Computed values

Q: What does PBE0-D4//rev-vdW-DF2 give for solid Sr(C5Me5)2(thf)2 (molecular solid, space group: C2/c, formula units per primitive cell: 4) (remark: the same calculation in rev-vdW-DF2 missed its lab check on differences between like compounds)?
A: The Δ_subH at 298 K is 145.4 kJ/mol.